First-principles data

Formula  Symmetry  Case  Theory  Result
Ni1 Ru2  #189  -  TPSS  calculated E_gap 0.0 eV
Li2 O4 Rh1 Sc1  #164  -  GW (G0W0 from PBE)  calculated E_gap 2.2 eV
C3 Ge1 Pb4  #38  -2% biaxial strain in the (010) plane  BLYP  cell volume per atom 24 A^3/atom
Li2AgNbO4  P-6m2  -  DFT (PBEsol)  cell length a 3.502 Å; lattice parameter c 9.585 Å; mass density 4.544 g/cm^3; average nearest-neighbour interatomic distance 1.991 Å; shortest bond length from O to its first coordination sphere 1.895 Å; distance from oxygen to the furthest atom in its first coordination sphere 2.089 Å